[r2SCAN] glaserite-type ErK3O8V2 (space group #164): stiffness matrix element C11 = 123 GPa, stiffness matrix element C12 = 32.6 GPa, stiffness matrix element C13 = 19.4 GPa, stiffness matrix element C33 = 81.5 GPa, stiffness matrix element C44 = 15.2 GPa, stiffness matrix element C14 = -6.4 GPa
[r2SCAN+rVV10] Cu(NH3)2CO3 (space group #14): stiffness matrix element C46 = -5.7 GPa
[r2SCAN] BaIn2Pd4Y (space group #187): stiffness matrix element C11 = 131 GPa, stiffness matrix element C12 = 69.7 GPa, stiffness matrix element C13 = 40.9 GPa, stiffness matrix element C33 = 87.3 GPa, stiffness matrix element C44 = 19.7 GPa
[r2SCAN+U] Mn2CrV3(PO4)6 (space group P1): stiffness matrix element C45 = -4.9 GPa, stiffness matrix element C46 = 0.8 GPa, stiffness matrix element C56 = 2.5 GPa
[r2SCAN] AgCaGe2O6 (space group #15): stiffness matrix element C44 = 40.2 GPa, stiffness matrix element C55 = 28.2 GPa, stiffness matrix element C66 = 31.1 GPa, stiffness matrix element C15 = 20.0 GPa, stiffness matrix element C25 = 10.6 GPa, stiffness matrix element C35 = 34.2 GPa
[r2SCAN] brannerite-type CdV2O6 (space group C2/m): stiffness matrix element C44 = 49.9 GPa, stiffness matrix element C55 = 41.7 GPa, stiffness matrix element C66 = 56.6 GPa, stiffness matrix element C15 = -7.2 GPa, stiffness matrix element C25 = -22.2 GPa, stiffness matrix element C35 = -29.7 GPa
[r2SCAN] MgMoRu2 (space group #123): stiffness matrix element C11 = 309 GPa, stiffness matrix element C12 = 169 GPa, stiffness matrix element C13 = 116 GPa, stiffness matrix element C33 = 250 GPa, stiffness matrix element C44 = 97.8 GPa, stiffness matrix element C66 = 123 GPa
[r2SCAN] YPd6In (space group P4/mmm): stiffness matrix element C11 = 180 GPa, stiffness matrix element C12 = 127 GPa, stiffness matrix element C13 = 133 GPa, stiffness matrix element C33 = 177 GPa, stiffness matrix element C44 = 74.4 GPa, stiffness matrix element C66 = 65.8 GPa
[r2SCAN+rVV10] Sb2Se5Sn (space group #1): stiffness matrix element C44 = 13.3 GPa, stiffness matrix element C55 = 4.2 GPa, stiffness matrix element C66 = 2.7 GPa, stiffness matrix element C14 = -2.1 GPa, stiffness matrix element C15 = 4.0 GPa, stiffness matrix element C16 = -1.1 GPa
[r2SCAN] C3Se2Y6 (space group #12): stiffness matrix element C46 = 11.4 GPa
[r2SCAN] BaP8 (space group #2): stiffness matrix element C45 = -4.1 GPa, stiffness matrix element C46 = -10.7 GPa, stiffness matrix element C56 = -0.7 GPa
[r2SCAN] Cu2GaY2 (space group #65): stiffness matrix element C44 = 23.7 GPa, stiffness matrix element C55 = 36.0 GPa, stiffness matrix element C66 = 48.0 GPa
[r2SCAN] MnS6Sc2Zr (space group #146): stiffness matrix element C11 = 127 GPa, stiffness matrix element C12 = 62.5 GPa, stiffness matrix element C13 = 58.8 GPa, stiffness matrix element C33 = 132 GPa, stiffness matrix element C44 = 38.9 GPa, stiffness matrix element C14 = -2.3 GPa
[r2SCAN] Ag2O11Te4 (space group #2): stiffness matrix element C11 = 226 GPa, stiffness matrix element C12 = 76.7 GPa, stiffness matrix element C13 = 34.8 GPa, stiffness matrix element C22 = 205 GPa, stiffness matrix element C23 = 31.5 GPa, stiffness matrix element C33 = 146 GPa
[r2SCAN] AuCaO6Se2 (space group #15): stiffness matrix element C46 = -5.8 GPa
[r2SCAN] Ca2CuGa3Al4 (space group P-4m2): stiffness matrix element C11 = 113 GPa, stiffness matrix element C12 = 49.4 GPa, stiffness matrix element C13 = 37.3 GPa, stiffness matrix element C33 = 152 GPa, stiffness matrix element C44 = 36.1 GPa, stiffness matrix element C66 = 36.6 GPa